Mg2ZnSi, (010) film, about 8 Å thick (on the ordered crystal's own axes), with Ca for the outermost Mg
functional: r2SCAN
E$_{vac}$ − E$_F$: 3.06 eV